DFT results

vdW-DF gives HfSn2SSe5 [P3m1] (+0.75% uniaxial strain along [1-100]) a directionally averaged hole effective mass (harmonic mean) of 0.587 m₀. r2SCAN predicts that monoclinic UPb2P2O10 [C2/m, no. 12] (remark: doubtful) has a directionally averaged hole effective mass (harmonic mean) of 3.944 m₀. HISS predicts that orthorhombic ZrMnCu2S4 [Fmm2, no. 42] has a directionally averaged hole effective mass (harmonic mean) of 1.460 m₀ and a largest local magnetic moment (spin contribution) of 4.506 Bohr magnetons. r2SCAN+D3(BJ) gives C7H3ClN2O2 [P-1] (remark: doubtful) a directionally averaged hole effective mass (harmonic mean) of 3.160 m₀. r2SCAN predicts that hexagonal SnNaAs [P6_3mc, no. 186] has a directionally averaged hole effective mass (harmonic mean) of 0.349 m₀. optB88-vdW gives C8H12O4 [P-1] (remark: doubtful) a directionally averaged hole effective mass (harmonic mean) of 2.576 m₀. r2SCAN+D4 gives triclinic C14H12O8S4 [P-1, no. 2] a directionally averaged hole effective mass (harmonic mean) of 2.220 m₀. LDA gives urea (CH4N2O) [P-42_1m, no. 113] (at 1 GPa) a directionally averaged hole effective mass (harmonic mean) of 3.874 m₀.